Calculated properties

the reactant complex of the gas-phase oxygen transfer Ir(Me-amd)(CO) + N2O → IrO(Me-amd)(CO) + N2 (singlet; Me-amd: N,N'-dimethylacetamidinate) was studied in ωB97X-D3(BJ), where its N-O distance (bond that the reaction breaks) equals 1.19 Å, its N-O Mayer bond order (bond that the reaction breaks) equals 1.82, its Ir-O distance (bond that the reaction forms) equals 4.28 Å and its Ir-O Mayer bond order (bond that the reaction forms) equals 0.05.